First-principles data

orthorhombic TcI2F2 (Immm, No. 71) | r2SCAN+rVV10 | energy above hull 55 meV/atom | cohesive energy 3.51 eV/atom | density 5.59 g/cm³ | formation energy with spin-orbit coupling -1.245 eV/atom
triclinic LiTi2I6 (P-1, No. 2) | r2SCAN+U+rVV10 | energy above hull 15 meV/atom | density 4.71 g/cm³ | formation energy with spin-orbit coupling -1.028 eV/atom